{"formula": "TiSi2", "sg": "Cmcm, orthorhombic", "case": "freestanding 1.07-nm-thick (001)-oriented thin film, thickness of 6 atomic planes", "xc": "r2SCAN", "relaxed interlayer distance between layers 1 and 2 from the top [Å]": 1.753, "relaxed interlayer distance between layers 2 and 3 from the top [Å]": 1.814, "relaxed interlayer distance between layers 3 and 4 from the top [Å]": 1.781}
{"formula": "IrSi", "sg": "Pnma, orthorhombic", "case": "freestanding 3.14-nm-thick (001)-oriented thin film, atomic layers: 40, termination: Si on Ir (both surfaces), as-cut outer layer spacing: 0.89 Å", "xc": "r2SCAN", "relaxed interlayer distance between layers 1 and 2 from the top [Å]": 0.786, "relaxed interlayer distance between layers 2 and 3 from the top [Å]": 0.441, "relaxed interlayer distance between layers 3 and 4 from the top [Å]": 0.949}
{"formula": "W", "sg": "Im-3m, cubic", "case": "freestanding 4.94-nm-thick (110)-oriented thin film, thickness of 22 atomic planes", "xc": "r2SCAN", "relaxed interlayer distance between layers 1 and 2 from the top [Å]": 2.161, "relaxed interlayer distance between layers 2 and 3 from the top [Å]": 2.253, "relaxed interlayer distance between layers 3 and 4 from the top [Å]": 2.243}
{"formula": "Al2Au", "sg": "Fm-3m, cubic", "case": "freestanding 1.06-nm-thick (110)-oriented thin film, thickness of 5 atomic planes", "xc": "r2SCAN", "relaxed interlayer distance between layers 1 and 2 from the top [Å]": 2.107, "relaxed interlayer distance between layers 2 and 3 from the top [Å]": 2.110, "relaxed interlayer distance between layers 3 and 4 from the top [Å]": 2.110}
{"formula": "MoSi2", "sg": "I4/mmm, tetragonal", "case": "freestanding 1.19-nm-thick (101)-oriented thin film, 12-atomic-layer slab, Si-terminated on both sides, unrelaxed spacing of 0.99 Å to the subsurface Mo layer, ordered Cl adlayer of 7.4 atoms/nm² on the top surface", "xc": "r2SCAN", "relaxed interlayer distance between layers 1 and 2 from the top [Å]": 0.777, "relaxed interlayer distance between layers 2 and 3 from the top [Å]": 0.988, "relaxed interlayer distance between layers 3 and 4 from the top [Å]": 0.938}
{"formula": "HfN", "sg": "Fm-3m, cubic", "case": "freestanding 1.13-nm-thick (100)-oriented thin film, thickness of 5 atomic planes", "xc": "r2SCAN", "relaxed interlayer distance between layers 1 and 2 from the top [Å]": 2.246, "relaxed interlayer distance between layers 2 and 3 from the top [Å]": 2.253, "relaxed interlayer distance between layers 3 and 4 from the top [Å]": 2.253}
{"formula": "Rh", "sg": "Fm-3m, cubic", "case": "freestanding 1.21-nm-thick (110)-oriented thin film, 9 atomic planes, ordered array of 9.8 N adatoms per nm² on the upper surface", "xc": "r2SCAN", "remark": "magnetic here, unlike the bulk, perhaps spuriously", "relaxed interlayer distance between layers 1 and 2 from the top [Å]": 1.597, "relaxed interlayer distance between layers 2 and 3 from the top [Å]": 1.421, "relaxed interlayer distance between layers 3 and 4 from the top [Å]": 1.317}
{"formula": "NbAs", "sg": "I41md, tetragonal", "case": "freestanding 1.13-nm-thick (112)-oriented thin film, thickness: 10 atomic layers, termination: asymmetric (Nb on top), adsorbate: Cl (ordered, top side only), coverage: 3.2 atoms/nm²", "xc": "r2SCAN", "remark": "magnetic here, unlike the bulk, perhaps spuriously", "relaxed interlayer distance between layers 1 and 2 from the top [Å]": 0.133, "relaxed interlayer distance between layers 2 and 3 from the top [Å]": 1.981, "relaxed interlayer distance between layers 3 and 4 from the top [Å]": 0.429}